{"formula": "(230)-oriented Mg3ZnSe4 surface", "sg": "Pmn21, No. 31", "xc": "r2SCAN+rVV10", "surface energy [J/m²]": 0.56}
{"formula": "(211)-oriented CoGa2 surface", "sg": "P4/mmm, No. 123", "xc": "r2SCAN", "surface energy [J/m²]": 1.45}
{"formula": "(20-1)-oriented AgZnGaS3 surface", "sg": "Cm, No. 8", "xc": "r2SCAN+rVV10", "surface energy [J/m²]": 0.65}
{"formula": "(0001)-oriented C14 ScRu2 surface", "xc": "r2SCAN+rVV10", "surface energy [J/m²]": 2.64}
{"formula": "(100)-oriented Fe3CoGa surface", "sg": "Cm, No. 8", "xc": "r2SCAN", "surface energy [J/m²]": 1.87}
{"formula": "RhSbTe", "sg": "P213", "case": "(100) surface", "xc": "r2SCAN+rVV10", "surface energy [J/m²]": 1.09}
{"formula": "Zr4Rh2N", "sg": "Fd-3m", "case": "(210) surface", "xc": "PBEsol", "surface energy [J/m²]": 2.24}
{"formula": "(130)-oriented Hf3SiC surface", "sg": "Cmcm, No. 63", "xc": "r2SCAN", "surface energy [J/m²]": 1.93}
{"formula": "V20PtSi4C7", "sg": "Cmm2", "case": "(100) surface", "xc": "r2SCAN", "surface energy [J/m²]": 2.72}
{"formula": "(113)-oriented Hf3Ni5 surface", "sg": "Cmcm, No. 63", "case": "nonmagnetic calculation", "xc": "r2SCAN", "surface energy [J/m²]": 2.10}
{"formula": "(110)-oriented Ti2V2Ru surface", "sg": "I4/mmm, No. 139", "xc": "r2SCAN", "surface energy [J/m²]": 2.43}
{"formula": "(010)-oriented ZnGaSbTe surface", "sg": "Pmn21, No. 31", "xc": "r2SCAN+rVV10", "surface energy [J/m²]": 0.42}
{"formula": "(100)-oriented Cd8Te7Se surface", "sg": "F-43m, No. 216", "xc": "r2SCAN+rVV10", "surface energy [J/m²]": 0.45}
{"formula": "Zr4O", "sg": "R-3", "case": "(01-15) surface", "xc": "r2SCAN", "surface energy [J/m²]": 2.07}
{"formula": "Zn(NH3)CO3", "sg": "Pna21", "case": "(100) surface", "xc": "r2SCAN+rVV10", "surface energy [J/m²]": 0.46}
{"formula": "Rh6CuAl5", "sg": "Cmmm", "case": "(100) surface", "xc": "r2SCAN", "surface energy [J/m²]": 2.21}
{"formula": "(114)-oriented Cu7In8SnTe16 surface", "sg": "I-4, No. 82", "xc": "r2SCAN", "surface energy [J/m²]": 0.26}
{"formula": "(11-22)-oriented Sc5Pb3 surface", "sg": "P63/mcm, No. 193", "xc": "r2SCAN", "surface energy [J/m²]": 1.08}
{"formula": "(001)-oriented stannite Cu2ZnSnSe4 surface", "xc": "r2SCAN", "surface energy [J/m²]": 0.33}
{"formula": "(001)-oriented Ni6GaSi surface", "sg": "P4/mmm, No. 123", "xc": "r2SCAN", "surface energy [J/m²]": 2.22}
{"formula": "(010)-oriented RhSn8Ge15O48 surface", "sg": "P1, No. 1", "xc": "r2SCAN", "surface energy [J/m²]": 0.94}
{"formula": "(0001)-oriented In3Te4 surface", "sg": "P-3m1, No. 164", "xc": "r2SCAN+rVV10", "surface energy [J/m²]": 0.13}
{"formula": "SmZn", "sg": "Pm-3m", "case": "(210) surface", "xc": "r2SCAN", "surface energy [J/m²]": 1.19}
{"formula": "Ta3MnFe8", "sg": "P3m1", "case": "(11-22) surface", "xc": "r2SCAN", "surface energy [J/m²]": 2.74}